Pd2AsPBr2 [P21, #4] by PBE (remark: doubtful: the cell and its end members may not have kept one structure) -> enthalpy of mixing ΔH_mix from the P212121 end members PdPBr and PdAsBr -7.461 meV per atom
HfTiO4 [P21/m, #11], N-on-O substitution (site 1 of 4), substituted fraction x = 1/16 by r2SCAN+rVV10 -> calculated largest gap near E_F 2.200 eV, calculated HOMO-LUMO gap 1.283 eV; vs expt.: HfTiO4 (orthorhombic, Pbcn): optical gap = 3.42 eV (nanostructure, nanocrystalline sputtered film, allowed indirect transition, optical transmission)
PbSi5 [P3m1, #156] by r2SCAN -> density of states within about 0.4 eV of the Fermi energy 0.123 states/eV per atom
Ba2CuO3(010) slab [Immm, #71], 4.1 Å thick layer by PBEsol -> E_surf 0.71 J m⁻²
LaY(11-20) slab [P-6m2, #187], 5.4 Å thick layer by PBEsol -> E_surf 0.99 J m⁻²
Sc4AlInN6 [C2/m] by LDA (remark: doubtful: it includes the strain energy of another functional's geometry) -> enthalpy of mixing ΔH_mix from the Immm end members Sc2AlN3 and Sc2InN3 7.819 meV per atom
Hf2Sn2S3Se5 [Pm, #6] by PBE+D3(BJ) -> formation enthalpy -0.89 eV per atom
TiMoN [Imma], (110) surface, 5.9 Å film by SevenNet-l3i5 (machine-learned potential) -> E_surf 2.16 J m⁻²
Cd4SeS2Te [Pm, #6] by PBE -> formation enthalpy -0.57 eV per atom
Sn3Si3N8 [Pm, #6], Al-on-Si substitution (site 2 of 3), substituted fraction x = 1/6 by r2SCAN -> total spin moment m_s of the cell 1 Bohr magnetons, largest single-site spin moment (m_max) 0.136 Bohr magnetons
NiAuCu2In2 [P3m1, #156] by PBEsol -> formation enthalpy -0.06 eV per atom
SiC3 [R3m], under -0.75% of biaxial strain in the (0001) plane ({111} on the underlying cubic axes) by revPBE -> calculated largest gap near E_F 1.358 eV, calculated HOMO-LUMO gap 1.358 eV
NiCu(100) slab [C2/m, #12], 8.1 Å thick layer by PBEsol -> E_surf 1.99 J m⁻²
InGaAsSb [R3m], Hg substituting for In, 1 in 7 by PBE -> energy of substitution 0.97 eV
Ge2SiC [P-4m2, #115], neutral antisite Ge on the Si sublattice, 32-site supercell by r2SCAN+D3(BJ) -> density of states within about 0.4 eV of the Fermi energy 0.059 states/eV per atom
MnFeCl4 [C2/m, #12] by rev-vdW-DF2 -> unit-cell parameter a 11.80 Å, b lattice parameter 3.568 Å, c-axis length 6.239 Å, mass per unit volume 3.244 g/cm^3, mean nearest-neighbour (NN) spacing 2.479 Å, interaxial angle β in the conventional cell 100.1 deg
zinc-blende AlAs [F-43m] by r2SCAN -> largest normal-mode wavenumber at the simulation cell's Brillouin-zone center 393.9 cm⁻¹
GeSi11 [P1, #1], Ga-on-Si substitution (site 4 of 6), substituted fraction x = 1/33 by SCAN (remark: doubtful: it includes the strain energy of another functional's geometry) -> energy of substitution 0.80 eV
Ru4Ir [P-3m1, #164] by revPBE -> density of states within about 0.4 eV of the Fermi energy 0.880 states/eV per atom
InGaAl2O6 [R3, #146], Sn-on-Ga substitution, substituted fraction x = 1/4 by LDA -> calculated largest gap near E_F 2.709 eV, calculated HOMO-LUMO gap 0.000 eV
TiOBr [Pmmn] by LDA -> density of states within about 0.2 eV of the Fermi energy 0.536 states/eV per atom
MoTe2, Sb-on-Te substitution in a sheet, dopant: Sb, 12.5% by PBE -> out-of-plane distance between the outermost atoms 3.836 Å, mean distance between the dopant and its 3 nearest neighbours 2.796 Å, relative change in area per atom -1.799 %
Hf2SSeTe2 [Cm, #8], As-on-S substitution (site 2 of 2), substituted fraction x = 1/4 by optB88-vdW (remark: doubtful: it includes the strain energy of another functional's geometry) -> energy of substitution 2.17 eV
Mg2SnZn3S3Se3(10-10) slab [P31m, #157], 6.0 Å thick layer by LDA (remark: doubtful: it includes the strain energy of another functional's geometry) -> E_surf 0.46 J m⁻²